Simulation summary

## Cd2ZnS2Se (Cm), (010) surface, 6.0 Å film
DFT-LDA results
surface energy γ: 0.54 J/m2

## (100)-oriented R-niobium pentoxide surface, 19.4 Å thick
revPBE results
surface energy γ: 0.56 J/m2